Calculated properties

Crystal; System; Method; Remark; Result
gas-phase protolysis Ru(Me-amd)2(CO)2 + HCl → Ru(Me-amd)Cl(CO)2 + HMe-amd; HMe-amd: N,N'-dimethylacetamidine, Me-amd: N,N'-dimethylacetamidinate; PBE0-D3(BJ)//ωB97X-D3(BJ) (ωB97X-V for some structures); the same calculation in ωB97M-V missed its lab check on transition metals' reaction enthalpies; reaction enthalpy at 298 K 25.3 kJ/mol
protolytic elimination of HI from Ta(NH2)3I2 + NH3 to form Ta(NH2)4I in the gas phase; -; PBE0-D3(BJ)//ωB97X-D3(BJ); the same calculation in ωB97M-V missed its lab check on transition metals' reaction enthalpies; reaction enthalpy at 298 K 55.1 kJ/mol
gas-phase protolysis SiCl(CH3)3 + CH3C(O)OH → SiCl(CH3)2(OC(CH3)(O)) + CH4; -; ωB97M-V//ωB97X-D3(BJ); -; "reaction enthalpy at 298 K -100.1 kJ/mol; Gibbs energy of reaction at 100 °C and 1 bar -89.7 kJ/mol; Gibbs energy of reaction at 200 °C and 1 bar -86.3 kJ/mol; Gibbs energy of reaction at 300 °C and 1 bar -82.7 kJ/mol; Gibbs energy of reaction at 400 °C and 1 bar -79.0 kJ/mol"
gas-phase protolysis Pt(MeCp)(CH3)3 + (CH3)2NNH2 → Pt(CH3N(CH3)NH)(MeCp)(CH3)2 + CH4; -; r2SCAN-D4//ωB97X-D3(BJ); the same calculation in ωB97M-V missed its lab check on transition metals' reaction enthalpies; reaction enthalpy at 298 K -6.4 kJ/mol